{"compound": "vacuum-separated Hf0.5Zr0.5O2 (110) slab containing 6 cation planes and constructed from the tetragonal structure (space group P42/nmc)", "system": "indexing basis (a, b, c) = (3.6, 3.6, 5.2) Å, interleaved Hf and Zr planes, ε∥ = -3% (biaxial), both faces bare", "method": "HSE06 on r²SCAN+rVV10 geometries", "remark": "not checked against measurements", "parent-crystal energy at the film's strain, referenced to the bulk monoclinic P21/c phase at zero strain [meV per cation]": 214.3}